First-principles data

Formula; Symmetry; Theory; Orbital moments (spins along c, Ir) [μB]; Orbital moments (spins along c, N) [μB]; Orbital moments (spins along a, Fe) [μB]; Orbital moments (spins along a, Ir) [μB]; Orbital moments (spins along a, N) [μB]
Cr₂FeIrN; Pmm2; r²SCAN with spin–orbit coupling; 0.048; 0.001; 0.048; 0.027; 0.002